{"formula": "delafossite YCuO2", "sg": "No. 166", "xc": "PBEsol", "remark": "without LO-TO splitting", "highest-frequency Γ mode without LO–TO splitting [cm^-1]": 674}